Calculated properties

We ran r²SCAN on hexagonal LiMg6 [#176] (spin-orbit: if heavy) and found that its Allen-Dynes logarithmic average frequency ω_ln (r2SCAN, any SOC correction included) is 21.5 meV and its λ_ep⟨(ħω)²⟩ in r²SCAN, including any correction for spin–orbit coupling is 138 meV².

We ran r²SCAN on rhombohedral Fe6Co [#166] and found that its largest site-resolved magnetic moment is 2.88 Bohr magnetons, its saturation magnetisation μ_0M_s is 2.53 T, its magnitude of the spin polarization at the Fermi level is 60 % and its energy advantage of parallel spin alignment over the best alternative arrangement is 160 meV per magnetic atom.

Experiment gives Cu2S (chalcocite, P21/c) a formation enthalpy of -79.5 kJ/mol, or -0.275 eV/atom (298.15 K). When tetragonal chalcocite (copper(I) sulfide) is calculated with HSE06, the enthalpy of formation is -0.28 eV atom⁻¹.

We ran r²SCAN on cubic Tb2V2O7 [#227] and found that its G-modulus is 95 GPa and its Young's modulus is 248 GPa.